- single Ru adatom on a 1-ML pseudomorphic Pd overlayer on W(110): r2SCAN+rVV10 (remark: the added element's arrangement is assumed) nearest Pd neighbor distance in the transition-state geometry of the most favorable hop 2.51 Å, height above the topmost atom of the clean surface at the saddle point of the lowest-barrier hop 2.05 Å, atoms-in-molecules (AIM) charge at the saddle point of the minimum-barrier hop 0.14 e, magnitude of the Hirshfeld atomic spin population N↑ − N↓ of the adatom at the easiest hop's saddle point 2.87 Bohr magnetons